{"compound": "clean W(110)", "system": "surface W atom (bonded to H and 10 W; level with the adsorbate-free surface's top heavy atom; one of 2 alike) beside reacted NH2 (split into NH (on W) and H (on W)), 0.88 nm⁻² coverage", "method": "r2SCAN on r2SCAN+rVV10 geometries", "remark": "other products may be lower", "initial-state Bader charge of W (no core hole) [e]": 0.07, "Bader charge of W with the core hole (hole charge included) [e]": -0.51}